Computed values

r2SCAN+rVV10 shifted to the HSE06 gap run on Ba2AlS4 (space group P-1) finished: optical absorption edge at 1 μm⁻¹ (direct transitions only) = 3.80 eV, calculated absorption onset relative to the band gap = 0.91 eV, optical absorption edge at 10 μm⁻¹ (direct transitions only) = 4.68 eV, α at 589 nm (direct transitions only) = 0.00 per μm, ideal solar cell efficiency η (thickness L = 0.5 μm, direct absorption) = 2.2 %
r2SCAN shifted to the HSE06 gap run on tetragonal TaK2O3F (space group I4mm) finished: optical absorption edge at 1 μm⁻¹ (direct transitions only) = 4.72 eV, calculated absorption onset relative to the band gap = 0.88 eV, optical absorption edge at 10 μm⁻¹ (direct transitions only) = 4.79 eV, α at 589 nm (direct transitions only) = 0.00 per μm, ideal solar cell efficiency η (thickness L = 0.5 μm, direct absorption) = 0.0 %
r2SCAN shifted to the HSE06 gap run on triclinic Mo2Hg2O7 (space group P-1) finished: optical absorption edge at 1 μm⁻¹ (direct transitions only) = 3.25 eV, calculated absorption onset relative to the band gap = 0.22 eV, optical absorption edge at 10 μm⁻¹ (direct transitions only) = 3.63 eV, α at 589 nm (direct transitions only) = 0.00 per μm, ideal solar cell efficiency η (thickness L = 0.5 μm, direct absorption) = 2.4 %
r2SCAN shifted to the HSE06 gap run on Sr2BiTaO6 (space group C2/m) finished: optical absorption edge at 1 μm⁻¹ (direct transitions only) = 3.63 eV, calculated absorption onset relative to the band gap = 0.22 eV, optical absorption edge at 10 μm⁻¹ (direct transitions only) = 4.07 eV, α at 589 nm (direct transitions only) = 0.00 per μm, ideal solar cell efficiency η (thickness L = 0.5 μm, direct absorption) = 0.8 %
r2SCAN shifted to the HSE06 gap run on orthorhombic BiCaSrSbO6 (space group P222) finished: optical absorption edge at 1 μm⁻¹ (direct transitions only) = 3.87 eV, calculated absorption onset relative to the band gap = 0.67 eV, optical absorption edge at 10 μm⁻¹ (direct transitions only) = 4.11 eV, α at 589 nm (direct transitions only) = 0.00 per μm, ideal solar cell efficiency η (thickness L = 0.5 μm, direct absorption) = 0.1 %
r2SCAN+rVV10 shifted to the HSE06 gap run on monoclinic C10H6Cu2N4 (space group C2/c) finished: optical absorption edge at 1 μm⁻¹ (direct transitions only) = 2.91 eV, calculated absorption onset relative to the band gap = 0.16 eV, optical absorption edge at 10 μm⁻¹ (direct transitions only) = 3.17 eV, α at 589 nm (direct transitions only) = 0.00 per μm, ideal solar cell efficiency η (thickness L = 0.5 μm, direct absorption) = 5.5 %
r2SCAN shifted to the HSE06 gap run on Li3SmS3 (space group R-3) (remark: 4f levels left out) finished: optical absorption edge at 1 μm⁻¹ (direct transitions only) = 4.14 eV, calculated absorption onset relative to the band gap = 0.33 eV, optical absorption edge at 10 μm⁻¹ (direct transitions only) = 4.30 eV, α at 589 nm (direct transitions only) = 0.00 per μm, ideal solar cell efficiency η (thickness L = 0.5 μm, direct absorption) = 0.0 %
r2SCAN shifted to the HSE06 gap run on monoclinic GdCa2SbO6 (space group Pc) finished: optical absorption edge at 1 μm⁻¹ (direct transitions only) = 5.95 eV, calculated absorption onset relative to the band gap = 0.24 eV, optical absorption edge at 10 μm⁻¹ (direct transitions only) = 6.22 eV, α at 589 nm (direct transitions only) = 0.00 per μm, ideal solar cell efficiency η (thickness L = 0.5 μm, direct absorption) = 0.0 %
r2SCAN shifted to the HSE06 gap run on monoclinic NaMg3H2P3O12 (space group C2/c) finished: optical absorption edge at 1 μm⁻¹ (direct transitions only) = 7.99 eV, calculated absorption onset relative to the band gap = 0.56 eV, optical absorption edge at 10 μm⁻¹ (direct transitions only) = 9.14 eV, α at 589 nm (direct transitions only) = 0.00 per μm, ideal solar cell efficiency η (thickness L = 0.5 μm, direct absorption) = 0.0 %
r2SCAN+U+rVV10 shifted to the HSE06 gap run on rhombohedral MnCd3Br8 (space group R-3m) finished: optical absorption edge at 1 μm⁻¹ (direct transitions only) = 4.37 eV, calculated absorption onset relative to the band gap = 0.67 eV, optical absorption edge at 10 μm⁻¹ (direct transitions only) = 5.03 eV, α at 589 nm (direct transitions only) = 0.00 per μm, ideal solar cell efficiency η (thickness L = 0.5 μm, direct absorption) = 0.0 %
r2SCAN+rVV10 shifted to the HSE06 gap run on KTl3Br4 (space group Cmmm) finished: optical absorption edge at 1 μm⁻¹ (direct transitions only) = 3.03 eV, calculated absorption onset relative to the band gap = 0.12 eV, optical absorption edge at 10 μm⁻¹ (direct transitions only) = 3.97 eV, α at 589 nm (direct transitions only) = 0.00 per μm, ideal solar cell efficiency η (thickness L = 0.5 μm, direct absorption) = 4.2 %
r2SCAN+U+rVV10 shifted to the HSE06 gap run on monoclinic CrBr2 (space group C2/m) finished: optical absorption edge at 1 μm⁻¹ (direct transitions only) = 3.23 eV, calculated absorption onset relative to the band gap = 0.07 eV, optical absorption edge at 10 μm⁻¹ (direct transitions only) = 4.74 eV, α at 589 nm (direct transitions only) = 0.00 per μm, ideal solar cell efficiency η (thickness L = 0.5 μm, direct absorption) = 1.7 %
r2SCAN+rVV10 shifted to the HSE06 gap run on orthorhombic C2H8N2S2Zn2 (space group Pbca) finished: optical absorption edge at 1 μm⁻¹ (direct transitions only) = 4.53 eV, calculated absorption onset relative to the band gap = 0.03 eV, optical absorption edge at 10 μm⁻¹ (direct transitions only) = 5.07 eV, α at 589 nm (direct transitions only) = 0.00 per μm, ideal solar cell efficiency η (thickness L = 0.5 μm, direct absorption) = 0.0 %
r2SCAN+rVV10 shifted to the HSE06 gap run on triclinic C10H18O10Sr (space group P-1) finished: optical absorption edge at 1 μm⁻¹ (direct transitions only) = 6.83 eV, calculated absorption onset relative to the band gap = 0.37 eV, optical absorption edge at 10 μm⁻¹ (direct transitions only) = 7.57 eV, α at 589 nm (direct transitions only) = 0.00 per μm, ideal solar cell efficiency η (thickness L = 0.5 μm, direct absorption) = 0.0 %
r2SCAN shifted to the HSE06 gap run on triclinic Nb10Sr22O47 (space group P1) finished: optical absorption edge at 1 μm⁻¹ (direct transitions only) = 5.13 eV, calculated absorption onset relative to the band gap = 0.99 eV, optical absorption edge at 10 μm⁻¹ (direct transitions only) = 5.52 eV, α at 589 nm (direct transitions only) = 0.00 per μm, ideal solar cell efficiency η (thickness L = 0.5 μm, direct absorption) = 0.0 %
r2SCAN+U shifted to the HSE06 gap run on triclinic CoK2Si3O8 (space group P1) finished: optical absorption edge at 1 μm⁻¹ (direct transitions only) = 4.81 eV, calculated absorption onset relative to the band gap = 0.43 eV, optical absorption edge at 10 μm⁻¹ (direct transitions only) = 6.70 eV, α at 589 nm (direct transitions only) = 0.00 per μm, ideal solar cell efficiency η (thickness L = 0.5 μm, direct absorption) = 0.0 %
r2SCAN shifted to the HSE06 gap run on trigonal Be2CeLiH8 (space group P-3) finished: optical absorption edge at 1 μm⁻¹ (direct transitions only) = 3.39 eV, calculated absorption onset relative to the band gap = 0.00 eV, optical absorption edge at 10 μm⁻¹ (direct transitions only) = 5.91 eV, α at 589 nm (direct transitions only) = 0.00 per μm, ideal solar cell efficiency η (thickness L = 0.5 μm, direct absorption) = 0.9 %
r2SCAN shifted to the HSE06 gap run on monoclinic TaBi2AgO6 (space group P2_1/c) finished: optical absorption edge at 1 μm⁻¹ (direct transitions only) = 3.89 eV, calculated absorption onset relative to the band gap = 0.67 eV, optical absorption edge at 10 μm⁻¹ (direct transitions only) = 4.23 eV, α at 589 nm (direct transitions only) = 0.00 per μm, ideal solar cell efficiency η (thickness L = 0.5 μm, direct absorption) = 0.2 %
r2SCAN+rVV10 shifted to the HSE06 gap run on monoclinic Na5AtBr4 (space group C2/m) finished: optical absorption edge at 1 μm⁻¹ (direct transitions only) = 4.44 eV, calculated absorption onset relative to the band gap = 0.60 eV, optical absorption edge at 10 μm⁻¹ (direct transitions only) = 5.68 eV, α at 589 nm (direct transitions only) = 0.00 per μm, ideal solar cell efficiency η (thickness L = 0.5 μm, direct absorption) = 0.0 %
r2SCAN+rVV10 shifted to the HSE06 gap run on monoclinic NaOH (space group P2_1/m) finished: optical absorption edge at 1 μm⁻¹ (direct transitions only) = 5.40 eV, calculated absorption onset relative to the band gap = 0.03 eV, optical absorption edge at 10 μm⁻¹ (direct transitions only) = 6.17 eV, α at 589 nm (direct transitions only) = 0.00 per μm, ideal solar cell efficiency η (thickness L = 0.5 μm, direct absorption) = 0.0 %
r2SCAN shifted to the HSE06 gap run on monoclinic AgPdB2F8 (space group C2/m) finished: optical absorption edge at 1 μm⁻¹ (direct transitions only) = 5.09 eV, calculated absorption onset relative to the band gap = 1.72 eV, optical absorption edge at 10 μm⁻¹ (direct transitions only) = 7.73 eV, α at 589 nm (direct transitions only) = 0.00 per μm, ideal solar cell efficiency η (thickness L = 0.5 μm, direct absorption) = 0.1 %
r2SCAN+U shifted to the HSE06 gap run on V3Sb(PO4)4 (space group Pm) finished: optical absorption edge at 1 μm⁻¹ (direct transitions only) = 3.00 eV, calculated absorption onset relative to the band gap = 0.19 eV, optical absorption edge at 10 μm⁻¹ (direct transitions only) = 5.17 eV, α at 589 nm (direct transitions only) = 0.00 per μm, ideal solar cell efficiency η (thickness L = 0.5 μm, direct absorption) = 4.1 %
r2SCAN shifted to the HSE06 gap + spin-orbit coupling run on orthorhombic ZrPbO3 (space group Pnma) finished: optical absorption edge at 1 μm⁻¹ (direct transitions only) = 3.44 eV, calculated absorption onset relative to the band gap = 0.08 eV, optical absorption edge at 10 μm⁻¹ (direct transitions only) = 3.99 eV, α at 589 nm (direct transitions only) = 0.00 per μm, ideal solar cell efficiency η (thickness L = 0.5 μm, direct absorption) = 1.5 %
r2SCAN shifted to the HSE06 gap run on orthorhombic In2Ba2Si3O10S (space group Pca2_1) finished: optical absorption edge at 1 μm⁻¹ (direct transitions only) = 5.11 eV, calculated absorption onset relative to the band gap = 0.66 eV, optical absorption edge at 10 μm⁻¹ (direct transitions only) = 5.77 eV, α at 589 nm (direct transitions only) = 0.00 per μm, ideal solar cell efficiency η (thickness L = 0.5 μm, direct absorption) = 0.0 %